Computed values

- underdense amorphous InGaZnO4 of density 5.53 g/cm³, O vacancy holding one H (charge 0; as H on metal; the missing O was bonded to 4 In; nearest metals In at 2.1 Å, In at 2.2 Å, In at 2.6 Å, In at 2.7 Å and Ga at 3.6 Å): LAK on r2SCAN geometries (remark: not checked against measurements; a learned potential made the glass; this form is never the stable one in HSE06) square root of the second central moment of the full EPR spectrum due to In, Ga and H hyperfine interactions 281.5 mT, standard deviation of the full EPR spectrum due to In, Ga and H hyperfine splittings excluding the largest-contributing nucleus 66.0 mT, normalized participation ratio of the spin density (~170-atom cell) 0.043